Computed values

* luzonite-type As4GaIn3 [P-43m, No. 215]: r2SCAN+rVV10 rms displacement along one axis at 0 K (In) 0.041 Å, rms displacement along one axis at 0 K (Ga) 0.045 Å, rms displacement along one axis at 0 K (As) 0.042 Å
* Li2SiO3 (lithium metasilicate) [Cmc2_1, No. 36]: r2SCAN rms displacement along one axis at 0 K (Li) 0.081 Å, rms displacement along one axis at 0 K (Si) 0.041 Å, rms displacement along one axis at 0 K (O) 0.056 Å
* AgIn(SeO4)2 [C2/m]: r2SCAN rms displacement along one axis at 0 K (Ag) 0.053 Å, rms displacement along one axis at 0 K (In) 0.038 Å, rms displacement along one axis at 0 K (Se) 0.038 Å, rms displacement along one axis at 0 K (O) 0.067 Å
* Ba3MnS5 [I4/mcm, No. 140]: r2SCAN+rVV10 rms displacement along one axis at 0 K (Ba) 0.042 Å, rms displacement along one axis at 0 K (Mn) 0.045 Å, rms displacement along one axis at 0 K (S) 0.060 Å
* Ga2GeTe [I-42d, No. 122]: r2SCAN+rVV10 rms displacement along one axis at 0 K (Ga) 0.046 Å, rms displacement along one axis at 0 K (Ge) 0.043 Å, rms displacement along one axis at 0 K (Te) 0.038 Å
* Ga4O7Sn [Pmn2_1, No. 31]: r2SCAN rms displacement along one axis at 0 K (Ga) 0.040 Å, rms displacement along one axis at 0 K (Sn) 0.040 Å, rms displacement along one axis at 0 K (O) 0.061 Å
* GaInMgSe4 [I-4, No. 82]: r2SCAN+rVV10 rms displacement along one axis at 0 K (Mg) 0.061 Å, rms displacement along one axis at 0 K (In) 0.042 Å, rms displacement along one axis at 0 K (Ga) 0.045 Å, rms displacement along one axis at 0 K (Se) 0.045 Å
* GeS3Si [P2_1/c, No. 14]: r2SCAN+rVV10 rms displacement along one axis at 0 K (Ge) 0.052 Å, rms displacement along one axis at 0 K (Si) 0.050 Å, rms displacement along one axis at 0 K (S) 0.056 Å
* Ga6LaPd [P4/mmm, No. 123]: r2SCAN rms displacement along one axis at 0 K (La) 0.038 Å, rms displacement along one axis at 0 K (Pd) 0.039 Å, rms displacement along one axis at 0 K (Ga) 0.045 Å
* Hg3MgTe4 [P-43m, No. 215]: r2SCAN+rVV10 rms displacement along one axis at 0 K (Mg) 0.065 Å, rms displacement along one axis at 0 K (Hg) 0.050 Å, rms displacement along one axis at 0 K (Te) 0.044 Å
* RbLi(NH2)2 [Pnma]: r2SCAN+rVV10 rms displacement along one axis at 0 K (Rb) 0.054 Å, rms displacement along one axis at 0 K (Li) 0.085 Å, rms displacement along one axis at 0 K (N) 0.076 Å, rms displacement along one axis at 0 K (H) 0.163 Å
* As4Hg2SiSn [I-4, No. 82]: r2SCAN+rVV10 rms displacement along one axis at 0 K (Hg) 0.047 Å, rms displacement along one axis at 0 K (Sn) 0.040 Å, rms displacement along one axis at 0 K (Si) 0.050 Å, rms displacement along one axis at 0 K (As) 0.044 Å